Computed values

DFT (r2SCAN) run on tetragonal Si2W in I4/mmm, point defect B_i, most stable site, B next to 4 Si and 4 W finished: shortest B-Si distance = 1.99 Å, shortest B-W distance = 2.48 Å, distance of B from the nearest ideal Si site = 1.74 Å
DFT (r2SCAN) run on B on Si sites of the (113) twin boundary in the C54 polymorph of TiSi2, 1.4 solute atoms per nm², with a the shortest axis and c the longest finished: shortest B-Si distance = 2.03 Å, shortest B-Ti distance = 2.46 Å, Bader charge of the B solute = -1.94 e, expansion normal to the boundary, relative to the clean one = -0.12 Å